Calculated properties

PBE predicts that VGeO4 [Cmmm] has a magnetization M of 0.16 Bohr magnetons per atom.

r²SCAN predicts that the (001) surface of MoFe2B4 [Immm] (12.5 Å film) (remark: doubtful) has an electron work function of 4.34 eV.

PET-MAD-S 1.6 (machine-learned potential) gives cubic perovskite cesium lead fluoride a G_VRH of 16.72 GPa, an E_Hill of 44.44 GPa, a single-crystal elastic constant C11 of 93.76 GPa, a single-crystal elastic constant C12 of 17.98 GPa, a single-crystal elastic constant C44 of 8.97 GPa and a Poisson's ratio (Voigt–Reuss–Hill average) of 0.329.

PET-OMat-S (machine-learned potential) gives the (110) surface of L10 NiPt [P4/mmm] (11.5 Å film) a surface energy per unit area of 2.13 J/m^2.

PBE+D3(BJ) gives a 2D slab of HfSeTe [P3m1] (1 layer) a density of states within about 0.2 eV of the Fermi energy of 0.223 states/eV per atom.

PBE+D3(BJ) gives Cl at the S position (Cl_S) in Pt3SSe5 [P3m1] (1 in 4) a lattice constant a of 3.746 angstrom, a unit-cell edge length c of 14.47 angstrom, a ⟨d_NN⟩ (dopant site, 3-fold coordination) of 2.589 angstrom and an atomic volume change ΔΩ/Ω_0 of 1.128 %.

PET-OMat-S (machine-learned potential) gives ordered Cd0.5Hg0.5Se (11-20) [P3m1] (6.6 Å film) a surface energy per unit area of 0.18 J/m^2.

PBEsol predicts that N at the O position (N_O) (site 2 of 4) in monoclinic rubidium tantalate [C2/m] (4.17% N) has a total spin magnetic moment of the cell of 1.001 μ_B and a maximum local spin moment of 0.474 μ_B.

LDA gives CoMnB4 (110) [Pmm2] (7.1 Å film) (remark: doubtful: it includes the strain energy of another functional's geometry) a surface energy per unit area of 3.00 J/m^2.

LDA gives MgCdS2O8 [Amm2] (remark: doubtful: it includes the strain energy of another functional's geometry) an enthalpy of mixing ΔH_mix from the Cmcm end members MgSO4 and CdSO4 of 14.40 meV per atom.

r²SCAN gives the (11-20) surface of ZrWN2 [P-6m2] (7.3 Å film) a density of states within about 0.2 eV of the Fermi energy of 0.290 states/eV per atom.

LDA predicts that alpha-bismuth (0001) (3.9 Å film) has a calculated band-gap energy of 0.51 eV. As measured, bulk Bi (R-3m) has a smallest direct gap of 0.01 eV (semimetal, gap at L point, approximate).

PBEsol gives a neutral Al-on-Ta antisite (site 1 of 3) in TiTa3Al2C2 [P3m1] (32-atom cell) a density of states within about 0.4 eV of the Fermi energy of 0.331 states/eV per atom.

LDA predicts that neutral antisite Fe on the Ni sublattice (Fe_Ni) (site 2 of 2) in Ni2CoFeB4 [Pm] (32-atom cell) (remark: doubtful: the average over energy may be far from the value at the Fermi level itself, and can even change the other way) has a density of states within about 0.4 eV of the Fermi energy of 0.390 states/eV per atom.

PET-OMat-S (machine-learned potential) predicts that NiCo2Fe3 (110) [P4/mmm] (4.1 Å film) has a surface energy per unit area of 2.05 J/m^2.

PBEsol gives neutral antisite Zn on the Mg sublattice (Zn_Mg) (site 2 of 2) in ordered Mg0.75Zn0.25O [R-3m] (32-atom cell) a mean radial shift ⟨Δr⟩ of the defect's first neighbours (negative if inward) of 0.026 angstrom and a greatest distance moved by any host atom of 0.026 angstrom.